At the r2SCAN, for its lowest face level, N$_3$Zr$_4$ in C2/m shows an E$_{surf}$ of 1.62 J m-2 and a Φ of 2.79 eV.

At the r2SCAN, for its lowest face level, Re in Fm-3m shows an E$_{surf}$ of 2.61 J m-2 and a Φ of 5.17 eV. In experiments on Re (P63/mmc), the work function is 5.1 eV (clean surface).

According to r2SCAN, for its lowest face, Ge$_2$LaRu$_2$ in I4/mmm has an E$_{surf}$ of 1.15 J m-2 and a Φ of 2.25 eV.

At the r2SCAN, for its lowest face level, rhombohedral Al$_4$C$_3$ shows an E$_{surf}$ of 1.22 J m-2 and an ionization potential of the surface of 4.13 eV.